According to PBEsol, S substituting for C in Ti3AlC [R-3m] (1 in 7) has a DOS within ~0.4 eV of E_F of 0.790 states/eV per atom.
According to HSE06, a bismuth-for-sulfur substitution in Rb₂Pt₃S₄ [Fmmm] (1/16 substitution) has a computed largest energy gap near the Fermi level of 1.359 eV, a computed energy gap between occupied and unoccupied states of 0.728 eV, a net spin magnetisation per cell of 1 μB and a highest spin moment of any atom of 0.137 μB.
According to r²SCAN+rVV10+SOC, Ge substituting for Bi (site 2 of 2) in CuBi4Te7 [P-3m1] (1 in 12) has a DOS within ~0.4 eV of E_F of 0.501 states/eV per atom.
At the HSE06 level, a neutral arsenic-on-antimony antisite in In₇As₅Sb₂ [I4̄m2] (28 atoms per supercell, pure elements as reference) (remark: doubtful: it includes the strain energy of another functional's geometry) shows a defect formation energy of -0.32 eV.
According to MS-B86bl, a (100) slab of BaAg₂Sn₂ [I4/mmm] (4.8 Å slab) (remark: doubtful: it includes the strain energy of another functional's geometry) has a surface energy γ of 0.65 J/m².
According to optB88-vdW, Ca₄ZnCdSi₂ [P4/mmm] (remark: doubtful: it includes the strain energy of another functional's geometry) has an energy of mixing ΔE_mix (reference states: Ca₂ZnSi and Ca₂CdSi, both in space group Fm3̄m) of 0.156 meV atom⁻¹.
At the r²SCAN level, a (010) slab of ZrTiTe₃ [P2₁/m] (3.8 Å slab) shows a mean nearest-neighbor separation of 2.699 Å, a slab thickness d between the centres of the outermost atoms of 3.292 Å and a min. internuclear distance of 2.627 Å.
At the HSE06 level, a titanium-for-zirconium substitution in HfZrB₄ [P6/mmm] (1/4 substitution) shows an energy of substitution of 0.26 eV.
At the HSE12s level, a (101) slab of Ta₅Ga₃ [I4/mcm] (11.3 Å slab) shows a computed VBM–CBM gap of 0.00 eV.
At the vdW-DF-cx level, a (110) slab of NbPt₂ [I4/mmm] (11.9 Å slab) shows a DOS within ~0.2 eV of E_F of 0.568 states/eV per atom.
At the LDA level, an arsenic-for-tantalum substitution in KTaO₃ [Pm3̄m] (doped with 25% arsenic) shows an optical absorption threshold at 10 per micron of 3.338 eV, a power reflection coefficient at 589 nm of 17.25 %, an index of refraction at 589 nm of 2.421, an imaginary part of the refractive index at 589 nm of 0.000, an index of refraction at 193 nm of 1.181 and an imaginary part of the refractive index at 193 nm of 0.713.
At the PET-OMat-S (machine-learned potential) level, V₂Fe₃Al [P4/mmm] (remark: without LO-TO splitting) shows a highest Γ-point phonon frequency of 375 cm-1.